cubic yttrium(III) oxide, Zr–H defect pair (Zr(Y)–H(i)), charge -1, spin 1/2, on the Y site with 6 O at a mean 2.28 Å, about C1 symmetry, nucleus: O with 1 Zr at 2.17 Å and 3 Y at 2.25 to 2.32 Å, 2.17 Å from the atom with the most spin by PBEsol on HSE06 geometries → isotropic ¹⁷O hyperfine coupling a -6.45 MHz, axial ¹⁷O hyperfine coupling b (A∥ = a + 2b) -2.69 MHz, quadrupole coupling eQVzz/h of ¹⁷O -0.70 MHz, net spin on the atom (in its Voronoi cell) 0.051 electrons
monoclinic hafnium dioxide, Se replacing O (Se(O)), charge -1, spin 1/2, on the O site with 3 Hf at a mean 2.08 Å, about C1 symmetry, nucleus: O with 3 Hf at 2.03 to 2.18 Å, 2.18 Å from the atom with the most spin by r²SCAN on HSE06 geometries (remark: in a test radical the isotropic part was over 25% off the all-electron value) → isotropic ¹⁷O hyperfine coupling a -6.51 MHz, axial ¹⁷O hyperfine coupling b (A∥ = a + 2b) -2.07 MHz
low quartz (silicon dioxide), B–S defect pair (B(Si)–S(O)), charge +2, spin 1/2, about C1 symmetry, nucleus: O with 2 Si at 1.62 Å, 2.83 Å from the atom with the most spin by HSE06 → isotropic ¹⁷O hyperfine coupling a -14.9 MHz, axial ¹⁷O hyperfine coupling b (A∥ = a + 2b) -4.69 MHz, quadrupole coupling eQVzz/h of ¹⁷O -5.18 MHz, field-gradient asymmetry η 0.29, net spin on the atom (in its Voronoi cell) 0.031 electrons, net s spin on the atom (in its PAW sphere) 0.002 electrons
alpha-Al2O3 (space group R-3c), Ga on Al's site next to interstitial Cu, charge +2, spin 1/2, about C1 symmetry, nucleus: O with 4 Al at 1.89 to 2.10 Å and 1 Cu at 2.00 Å, 2.0 Å from the atom with the most spin by DD-PBE0 on HSE06 geometries → isotropic ¹⁷O hyperfine coupling a -17.7 MHz, axial ¹⁷O hyperfine coupling b (A∥ = a + 2b) -7.92 MHz, quadrupole coupling eQVzz/h of ¹⁷O 1.91 MHz, net spin on the atom (in its Voronoi cell) 0.036 electrons
beta-Ga2O3 (space group C2/m), Fe on Ga's site next to Zn on Ga's site, charge +1, spin 3/2, on the Ga site with 4 O at a mean 1.84 Å and the Ga site with 6 O at a mean 2.00 Å, about C1 symmetry, nucleus: O with 1 Fe at 1.90 Å and 3 Ga at 1.92 to 2.17 Å, 1.9 Å from the atom with the most spin by PBEsol on HSE06 geometries (remark: the ground state is unsure) → isotropic ¹⁷O hyperfine coupling a -1.80 MHz, axial ¹⁷O hyperfine coupling b (A∥ = a + 2b) 2.25 MHz, quadrupole coupling eQVzz/h of ¹⁷O -4.17 MHz, net spin on the atom (in its Voronoi cell) -0.011 electrons
hexagonal lanthanum(III) oxide (space group P-3m1, #164), Fe replacing La (Fe(La)), charge +3, spin 2, about C1 symmetry, nucleus: O with 1 Fe at 1.73 Å and 3 La at 2.65 to 2.79 Å, 1.73 Å from the atom with the most spin by HSE06 (remark: this charge is never the stable one; a lower, rearranged state exists) → isotropic ¹⁷O hyperfine coupling a -10.4 MHz, axial ¹⁷O hyperfine coupling b (A∥ = a + 2b) -5.17 MHz, net spin on the atom (in its Voronoi cell) 0.161 electrons, net s spin on the atom (in its PAW sphere) 0.005 electrons, net p spin on the atom (in its PAW sphere) 0.121 electrons
zinc(II) oxide (ZnO), Cu–Li defect pair (Cu(Zn)–Li(Zn)), charge -1, spin 1/2, about Cs symmetry, nucleus: O with 3 Zn at 1.96 to 1.97 Å and 1 Cu at 2.01 Å, 2.01 Å from the atom with the most spin, mean of 2 alike by DD-PBE0 on HSE06 geometries → isotropic ¹⁷O hyperfine coupling a -11.3 MHz, axial ¹⁷O hyperfine coupling b (A∥ = a + 2b) -6.20 MHz, net spin on the atom (in its Voronoi cell) 0.031 electrons
monoclinic zirconium oxide (space group P21/c, #14), Al–F defect pair (Al(Zr)–F(i)), charge -1, spin 1/2, about C1 symmetry, nucleus: O with 1 O at 2.07 Å and 3 Zr at 2.09 to 2.18 Å, 2.07 Å from the atom with the most spin by PBEsol on HSE06 geometries (remark: this charge is never the stable one) → isotropic ¹⁷O hyperfine coupling a -35.4 MHz, axial ¹⁷O hyperfine coupling b (A∥ = a + 2b) -57.3 MHz, quadrupole coupling eQVzz/h of ¹⁷O -4.00 MHz, net spin on the atom (in its Voronoi cell) 0.358 electrons
zircon-type ZrSiO4, F–H defect pair (F(O)–H(i)), charge -1, spin 1/2, about C1 symmetry, nucleus: O with 1 Si at 1.65 Å and 2 Zr at 2.17 to 2.25 Å, 4.49 Å from the atom with the most spin by r²SCAN on HSE06 geometries (remark: in a test radical the isotropic part was over 25% off the all-electron value) → isotropic ¹⁷O hyperfine coupling a -7.30 MHz, axial ¹⁷O hyperfine coupling b (A∥ = a + 2b) -0.28 MHz
hafnium zirconate (HfZrO4) (space group Pc, #7), Al–H defect pair (Al(Hf)–H(i)), polar orthorhombic phase, Hf and Zr in alternate (001) planes, charge +1, spin 1/2, about C1 symmetry, nucleus: O with 1 H at 0.98 Å, 1 Al at 1.94 Å, 1 Zr at 2.43 Å and 1 Hf at 2.59 Å, 2.48 Å from the atom with the most spin by HSE06 (remark: a lower, rearranged state exists) → isotropic ¹⁷O hyperfine coupling a -23.1 MHz, axial ¹⁷O hyperfine coupling b (A∥ = a + 2b) -11.5 MHz, quadrupole coupling eQVzz/h of ¹⁷O -4.80 MHz, field-gradient asymmetry η 0.81, net spin on the atom (in its Voronoi cell) 0.059 electrons, net s spin on the atom (in its PAW sphere) 0.003 electrons
InGaZnO4 (space group P2/m), W on Ga's site, Ga and Zn ordered in rows, charge +1, spin 1, about Cs symmetry, nucleus: O with 1 W at 2.03 Å and 3 In at 2.21 to 2.26 Å, 2.03 Å from the atom with the most spin by PBEsol on HSE06 geometries → isotropic ¹⁷O hyperfine coupling a -3.99 MHz, axial ¹⁷O hyperfine coupling b (A∥ = a + 2b) 2.35 MHz, quadrupole coupling eQVzz/h of ¹⁷O -0.74 MHz, net spin on the atom (in its Voronoi cell) 0.085 electrons
rutile TiO2 (space group P42/mnm), Y on Ti's site, charge 0, spin 1/2, about C1 symmetry, nucleus: O with 3 Ti at 2.11 to 2.17 Å, with the most spin by PBEsol on HSE06 geometries → isotropic ¹⁷O hyperfine coupling a -20.8 MHz, axial ¹⁷O hyperfine coupling b (A∥ = a + 2b) -79.0 MHz, quadrupole coupling eQVzz/h of ¹⁷O -6.96 MHz, net spin on the atom (in its Voronoi cell) 0.549 electrons
c-indium sesquioxide, Ge–Zn defect pair (Ge(In)–Zn(In)), charge +1, spin 1/2, on the In site with 6 O at a mean 2.18 Å and the In site with 6 O at a mean 2.19 Å, about C1 symmetry, nucleus: O with 1 Zn at 2.04 Å and 3 In at 2.24 to 2.27 Å, 2.61 Å from the atom with the most spin by DD-PBE0 on HSE06 geometries (remark: a lower, rearranged state exists) → isotropic ¹⁷O hyperfine coupling a -35.5 MHz, axial ¹⁷O hyperfine coupling b (A∥ = a + 2b) -34.3 MHz, quadrupole coupling eQVzz/h of ¹⁷O -3.59 MHz, net spin on the atom (in its Voronoi cell) 0.208 electrons
h-BN (space group P63/mmc), O on N's site next to O on N's site, at the measured lattice, charge -1, spin 1/2, about C1 symmetry, nucleus: O with 2 B at 1.40 to 1.41 Å, part of the defect, 1.41 Å from the atom with the most spin by DD-PBE0 on HSE06 geometries → isotropic ¹⁷O hyperfine coupling a -13.0 MHz, axial ¹⁷O hyperfine coupling b (A∥ = a + 2b) -14.6 MHz, quadrupole coupling eQVzz/h of ¹⁷O 6.34 MHz, net spin on the atom (in its Voronoi cell) 0.077 electrons
rutile SnO2 (space group P42/mnm), N on O's site next to Zn on Sn's site, charge -2, spin 1/2, about C2v symmetry, nucleus: O with 3 Sn at 2.03 to 2.08 Å, 3.23 Å from the atom with the most spin, mean of 2 alike by PBEsol on HSE06 geometries → isotropic ¹⁷O hyperfine coupling a 2.69 MHz, axial ¹⁷O hyperfine coupling b (A∥ = a + 2b) 0.27 MHz, quadrupole coupling eQVzz/h of ¹⁷O 6.24 MHz, net spin on the atom (in its Voronoi cell) -0.003 electrons
hafnon (hafnium orthosilicate), La–H defect pair (La(Hf)–H(i)), charge -1, spin 1/2, about C1 symmetry, nucleus: O with 1 Si at 1.61 Å, 1 Hf at 2.11 Å and 1 La at 2.34 Å, 2.0 Å from the atom with the most spin by DD-PBE0 on HSE06 geometries (remark: this charge is never the stable one) → isotropic ¹⁷O hyperfine coupling a -54.4 MHz, axial ¹⁷O hyperfine coupling b (A∥ = a + 2b) -12.0 MHz, quadrupole coupling eQVzz/h of ¹⁷O -3.16 MHz, net spin on the atom (in its Voronoi cell) 0.068 electrons
magnesia (MgO), Al–B defect pair (Al(Mg)–B(Mg)), charge +1, spin 1/2, about Cs symmetry, nucleus: O with 5 Mg at 1.96 to 2.05 Å, 2.76 Å from the atom with the most spin by HSE06 → isotropic ¹⁷O hyperfine coupling a -41.4 MHz, axial ¹⁷O hyperfine coupling b (A∥ = a + 2b) -4.53 MHz, quadrupole coupling eQVzz/h of ¹⁷O 1.60 MHz, field-gradient asymmetry η 0.18, net spin on the atom (in its Voronoi cell) 0.040 electrons, net s spin on the atom (in its PAW sphere) 0.005 electrons
aluminium nitride (AlN), Li–O defect pair (Li(Al)–O(N)), charge 0, spin 1/2, about Cs symmetry, nucleus: O with 3 Al at 1.86 to 1.88 Å and 1 Li at 2.03 Å, part of the defect, 3.42 Å from the atom with the most spin by DD-PBE0 on HSE06 geometries → isotropic ¹⁷O hyperfine coupling a -0.09 MHz, axial ¹⁷O hyperfine coupling b (A∥ = a + 2b) -0.64 MHz, quadrupole coupling eQVzz/h of ¹⁷O 2.50 MHz, net spin on the atom (in its Voronoi cell) 0.002 electrons
tetragonal strontium titanium oxide, Ru replacing Ti (Ru(Ti)), charge -1, spin 1/2, about C4h symmetry, nucleus: O with 2 Ti at 1.94 to 1.98 Å and 2 Sr at 2.66 to 2.69 Å, 4.26 Å from the atom with the most spin, mean of 4 alike by r²SCAN on HSE06 geometries (remark: some of the distortion may be the host's own; in a test radical the isotropic part was over 25% off the all-electron value) → isotropic ¹⁷O hyperfine coupling a -0.87 MHz, axial ¹⁷O hyperfine coupling b (A∥ = a + 2b) -0.73 MHz
zinc-blende GaP (space group F-43m), O on P's site next to Si on Ga's site, charge +1, spin 1/2, about Cs symmetry, nucleus: O with 1 Si at 1.64 Å and 1 Ga at 2.00 Å, part of the defect, 2.96 Å from the atom with the most spin by DD-PBE0 on HSE06 geometries (remark: this charge is never the stable one) → isotropic ¹⁷O hyperfine coupling a -147 MHz, axial ¹⁷O hyperfine coupling b (A∥ = a + 2b) -4.64 MHz, quadrupole coupling eQVzz/h of ¹⁷O -5.25 MHz, net spin on the atom (in its Voronoi cell) 0.086 electrons
alpha-quartz GeO2 (space group P3121), Al on Ge's site, charge +1, spin 1, about C2 symmetry, nucleus: O with 1 Al at 1.68 Å and 1 Ge at 1.72 Å, 2.72 Å from the atom with the most spin, mean of 2 alike by DD-PBE0 on HSE06 geometries → isotropic ¹⁷O hyperfine coupling a -3.59 MHz, axial ¹⁷O hyperfine coupling b (A∥ = a + 2b) -2.57 MHz, quadrupole coupling eQVzz/h of ¹⁷O -5.57 MHz, net spin on the atom (in its Voronoi cell) 0.047 electrons